Simulation summary

We ran PBEsol on HSE06 geometries on Mn on Si's site in diamond cubic Si in Fd-3m (charge -1, spin 2, about Cs symmetry, nucleus: Mn with 4 Si at 2.43 to 2.47 Å, part of the defect and with the most spin) (remark: transition-metal guests' couplings missed their lab check; may be spin-contaminated; the orbital term is left out, and may be large) and found that its isotropic ⁵⁵Mn hyperfine coupling a is -29.5 MHz and its axial ⁵⁵Mn hyperfine coupling b (A∥ = a + 2b) is -6.93 MHz. When Mn on Zn's site in wurtzite ZnO in P63mc (charge +1, spin 2, about Cs symmetry, nucleus: Mn with 4 O at 1.88 to 1.94 Å, part of the defect and with the most spin) is calculated with PBEsol on HSE06 geometries (remark: transition-metal guests' couplings missed their lab check; the orbital term is left out, and may be large), the isotropic ⁵⁵Mn hyperfine coupling a is -105 MHz and the axial ⁵⁵Mn hyperfine coupling b (A∥ = a + 2b) is 21.6 MHz. When Mn_Si in beta-silicon nitride (charge +1, spin 1, about Cs symmetry, nucleus: Mn with 4 N at 1.74 to 1.78 Å, part of the defect and with the most spin) is calculated with r2SCAN on HSE06 geometries (remark: transition-metal guests' couplings missed their lab check; the orbital term is left out, and may be large), the isotropic ⁵⁵Mn hyperfine coupling a is -65.6 MHz and the axial ⁵⁵Mn hyperfine coupling b (A∥ = a + 2b) is -28.4 MHz.